First-principles data

| Compound | Symmetry | System | Theory | Remark | Result |
|---|---|---|---|---|---|
| CsNi5InSe2 (001) surface | #123 | non-spin-polarized | GGA-PBE | - | surface energy 0.19 J/m2 |
| ordered Ba0.5Sr0.5O | #99 | - | r²SCAN | - | volume 19.4 Å³/atom |
| Ca6GaAsO2 (110) surface | #225 | - | r²SCAN | - | surface energy 0.78 J/m2 |
| Li2CeP2 | #164 | - | r²SCAN | - | volume 19.9 Å³/atom |
| La3Ni4 | R-3m | - | r²SCAN | - | volume 23.3 Å³/atom |
| Ag3PO4 | C2/c | - | r²SCAN | - | net moment 0.00 μB/atom |
| HfNI | R-3m | - | HSE | - | theoretical least direct gap 2.95 eV |
| InGeAsO6 | #149 | - | r2SCAN+rVV10 | - | density-of-states mass of the electrons 0.25 mₑ; electron mass in the lightest direction 0.25 mₑ; electron mass in the heaviest direction 0.27 mₑ; electrons' distance to the next band at their edge 4.05 eV; density-of-states mass of the holes 15.20 mₑ; hole mass in the lightest direction 1.91 mₑ |
| C in Al24Ga9In3N36 | - | - | VASP (PBE+U) | - | level above the valence edge 1.326 eV; log10 of the hole capture coefficient -8.60 cm³/s; DLTS peak temperature 650 K; radiative electron capture coefficient 0.399 10⁻¹³ cm³/s |
| Ca2TiSnO6 | #14 | - | r²SCAN | - | theoretical least direct gap 3.82 eV |
| CoNbO4 | #12 | - | HSE | - | theoretical least direct gap 3.37 eV |
| Ba2LaNbO6 | P21/c | - | r²SCAN | - | theoretical band gap 3.61 eV |
| Mo2N | I41/amd | (100) surface | r2SCAN+rVV10 | - | surface energy 2.37 J/m2 |
| ordered K0.5Li1.5O | #164 | - | r2SCAN+rVV10 | - | net moment 0.00 μB/atom |
| TbCo2In | #51 | - | r²SCAN | 4f moments left out; the magnetic order is undecided | largest atomic moment 1.91 μB; magnetisation 0.00 T; size of the spin polarisation at Fermi level 0.0 %; lead of parallel spins over the best other order -2 meV per magnetic atom |
| Si: silicon with 2 O and 2 P added, and 2 Si removed, in charge state +1, structure 06bcbe | - | - | Our DFT code (PBEsol) | - | energy from the start -2.36 eV |